Calculations on substitutional Sn adjacent to Ni in an interstitial position (Sn(Si)–Ni(i)) in diamond cubic silicon (charge +1, spin 1/2, about Cs symmetry) with PBEsol on HSE06 geometries (remark: sensitive to the k-mesh) yield a total spin population on the Ni atoms of 0.09 electrons, a total spin population on the Si atoms of 0.86 electrons and a total spin population on the Sn atoms of 0.05 electrons.